rev-vdW-DF2//r²SCAN+rVV10 predicts that Zr(NMe2)4 adsorbed on α-cristobalite SiO2(101) with 4.9 single silanols per nm² (molecularly adsorbed at 0.61 per nm²) (remark: the same calculation in r2SCAN+rVV10 missed its lab check; at best metastable, as a reacted form is lower in r2SCAN+rVV10) has an adsorption energy (negative if bound) of -1.09 eV.